Simulation summary

| compound | case | theory | remark | reaction enthalpy at 298 K [kJ/mol] |
|---|---|---|---|---|
| metathesis reaction Co(CH2CHCH2)(CO)3 + SiH2I2 → CoI(CO)3 + SiH2ICH2CHCH2 in the gas phase | - | CCSD(T)//ωB97X-D3(BJ) | not checked against measurements; a large T1 diagnostic | 39.5 |
| gas-phase protolysis Rh(EtCp)(cod) + CH3OH → Rh(CH3O)(cod) + EtCpH | EtCpH: 1-ethylcyclopentadiene, cod: 1,5-cyclooctadiene | PW6B95-D3(BJ)//ωB97X-D3(BJ) | the same calculation in ωB97M-V missed its lab check on transition metals' reaction enthalpies | 162.6 |